Computed values

- Co at the (11-23)[1-100] symmetric tilt grain boundary in hcp Ru, one solute atom per 0.83 nm²: r2SCAN meta-GGA (remark: not checked against measurements; the host has moments that may be an artifact) free-surface segregation energy from a substitutional site in bulk Ru (negative if bound) (solute left where the cleavage finds it) -0.78 eV
- interfacial Ti in the Ru(0001)/N-TiN(111) coincidence interface (N-terminated TiN), one solute per 1.01 nm² of interface, lattice-matched at 16:13 surface cells with a 13.9° twist, mismatch strain of 0.3% and 0.3% taken up by TiN: r2SCAN meta-GGA (remark: not checked against measurements; an idealized interface, with no sites tried inside the TiN) free-surface segregation energy from a substitutional site in bulk Ru (negative if bound) (solute on the Ru fracture surface) -0.54 eV